Computed values

Crystal & System & Theory & Remark & Bond length S-C [Å] & Bond length S-Co (to the surface) [Å] & Height above the adsorbate-free surface's top heavy atom [Å] \\
\hline
bare Co(0001) & S atom (bonded to 2 C, and to Co of the surface) of intact adsorbed thiophene, coverage 1.19 per nm² & r²SCAN+rVV10 & at best metastable, as a reacted form is lower & 1.79 & 2.25 & 2.3 \\